First-principles data

rev-vdW-DF2 gives cyclo-CH$_2$CH$_2$CHCHCH adsorbed on Ir(211) a nearest-neighbour C_ads–Ir_surf distance of 2.12 Å and a longest C-C bond length in the adsorbate of 1.55 Å.
rev-vdW-DF2 predicts that CNH$_2$ adsorbed on the Al/Ir-terminated IrAl(110) surface has a nearest-neighbour C_ads–Ir_surf distance of 2.00 Å, a C–N bond length in the adsorbate of 1.32 Å and a N–H bond length in the adsorbate of 1.02 Å.